Simulation summary

HISS run on O vacancy with 2 N in place of 2 O beside it near the interface of orthorhombic HfO2(100) on amorphous SiO2, at a depth of 0.7 Å in orthorhombic HfO2, measured from interface 1 (remark: one site in one model; involves a charge at which two N have bonded as N2 or its anion; the defect moves or rebonds away from this site; includes a wider rearrangement of the stack; the same calculation in HSE06 missed its lab check) finished: defect charge transition energy (+4/+3) above the valence band edge of orthorhombic HfO2 = 2.89 eV, defect charge transition energy (+3/0) above the valence band edge of orthorhombic HfO2 = 4.17 eV
r²SCAN run on Rh at the Σ5 symmetric tilt grain boundary with [001] tilt axis and (310) GB plane in bcc Mo, A = 0.78 nm² per solute (remark: not checked against measurements) finished: surface segregation energy from a substitutional site in bulk Mo, solute at its most stable site on either fracture surface (negative if bound) = -1.52 eV
binary-encounter-Bethe (BEB) theory on G0W0 levels//ωB97X-D3(BJ) run on gaseous TiOBr2, name: dibromooxotitanium (remark: not checked against measurements) finished: total EI cross section (12 eV) = 0.337 Å², total EI cross section (15 eV) = 2.47 Å², total EI cross section (20 eV) = 5.78 Å², total EI cross section (30 eV) = 9.76 Å², total EI cross section (50 eV) = 12.6 Å², total EI cross section (70 eV) = 13.1 Å²
r2SCAN ΔSCF on r2SCAN+rVV10 geometries run on bare Co(0001) slab, C atom (bonded to 2 H, C and Ga; C-C 1.53 Å, C-Ga 2.05 Å; one of 2 alike) of intact adsorbed GaEt3, coverage 1.19 × 10¹⁴ cm⁻² (remark: not checked against measurements; at best metastable, as a reacted form is lower) finished: core-level C 1s binding-energy shift (relative to C bonded to 2 H, C and Ga in gaseous GaEt3, after adding the adsorbate-free surface's work function) = -1.34 eV, initial-state part of the C 1s shift (relative to C bonded to 2 H, C and Ga in gaseous GaEt3, after adding the adsorbate-free surface's work function) = 1.40 eV, final-state (screening) part of the C 1s shift (relative to C bonded to 2 H, C and Ga in gaseous GaEt3, after adding the adsorbate-free surface's work function) = -2.74 eV
DD-PBE0 on HSE06 geometries run on wurtzite ZnO, Tc incorporated on the Zn sublattice, defect charge +1, total spin 2, approximate point group Cs finished: total net spin on oxygen atoms = 0.66 electrons, total net spin on technetium atoms = 3.24 electrons, total net spin on zinc atoms = 0.10 electrons
RPBE ΔSCF on r2SCAN+rVV10 geometries run on bare TiN(100), C atom (bonded to F, and to N and 2 Ti of the surface) of intact adsorbed CF, coverage 0.86 per nm² (remark: not checked against measurements; at best metastable, as a reacted form is lower) finished: C 1s BE shift from C with 4 bonded H neighbors in CH4 vapor (WF of the adsorbate-free surface added) = -3.29 eV
PBEsol ΔSCF on r2SCAN+rVV10 geometries run on hydroxylated α-Al2O3(0001), with 5.1 terminal OH and 5.1 bridging OH per nm², C atom (bonded to 2 C and N) of intact adsorbed aniline, coverage 0.73 per nm² (remark: not checked against measurements; at best metastable, as a reacted form is lower; a bond of the surface opens) finished: ΔBE(C 1s) vs. C bonded to N and 2 C in C6H5NH2(g) = 0.79 eV
HSE06 on r2SCAN+rVV10 geometries run on AbC AcB-stacked ZrSSe on HfSe2, with ZrSSe ordered Se-Zr-S from the bottom, anion positions in capital letters, lowest plane first, strained to remove the lattice mismatch (remark: not checked against measurements) finished: theoretical energy band gap = 1.03 eV
RPBE//rev-vdW-DF2 run on AlI3* + CuCl* → AlClI3* + Cu* on Al/Cu-terminated η2-CuAl(001) (b < c < a setting) (remark: this method puts whole depositions too far uphill) finished: reaction energy with each species adsorbed separately = 0.48 eV
RPBE//rev-vdW-DF2 run on reaction SiCl4* → SiCl3* + Cl* on Ru/Si-terminated CsCl-type RuSi(110) with 6.2 CO per nm² preadsorbed, A = 0.97 nm² (remark: DFT didn't follow the whole path; the clean surface's value is doubtful) finished: transition-state energy relative to that on the clean surface, both referenced to the gas phase = 1.03 eV
HSE06 run on V_As near the interface of coherently strained In0.5Ga0.5As on InP(001), at a depth of 6.6 Å in the In0.5Ga0.5As from interface 1, with 2 Ga + 2 In as nearest neighbors (remark: one site in one model; one charge is only metastable; the defect moves or rebonds away from this site; not converged with the cell's size; this method missed its lab check) finished: -1/-3 CTL relative to the In0.5Ga0.5As VBM = 1.07 eV, (-1/-3) charge transition level below the CBM of In0.5Ga0.5As = -0.55 eV, -1/-3 CTL relative to the InP VBM = 1.53 eV, (-1/-3) charge transition level below the CBM of InP = -0.21 eV, -2/-3 CTL relative to the In0.5Ga0.5As VBM = 0.97 eV, (-2/-3) charge transition level below the CBM of In0.5Ga0.5As = -0.46 eV
r²SCAN run on GaAs:Hg (F-43m, N_Hg = 3.4×10²⁰ cm⁻³, 1.56% of Ga sites), periodically repeated neutral dopants, lattice constants fixed at the undoped r2SCAN values (remark: the same calculation in HSE06 missed its lab check) finished: change in m_opt with SOC relative to without SOC (undoped host, RBA, matched hole density) = 23 %